Simulation summary

Sn randomly substituted for Al in CuAl2 (space group I4/mcm, tetragonal) (c = 11.9/100 per lattice site, or 18% relative to Al sites only) was studied in PBEsol, where its typical spacing from one tin atom to the closest other tin atom equals 3.19 Å, its typical separation of Sn from its nearest Cu neighbour equals 2.65 Å, its typical separation of Sn from its nearest Al neighbour equals 2.81 Å, its typical spacing from one copper atom to the closest other copper atom equals 2.46 Å, its typical separation of Cu from its nearest Al neighbour equals 2.53 Å and its typical spacing from one aluminum atom to the closest other aluminum atom equals 2.75 Å.